Formula  Symmetry  Case  Method  Result  experiment
monoclinic Pd$_5$Cu$_7$ intermetallic  #12  -  DFT-r2SCAN  ΔE$_f$ -0.10 eV per atom  -
(100)-oriented perovskite LaTiO$_3$ surface  #62  5.6 Å thick film  DFT-HSE06  theoretical energy band gap 0.00 eV  bulk LaTiO3 (orthorhombic perovskite, Pnma): band gap = 0.2 eV (Mott gap)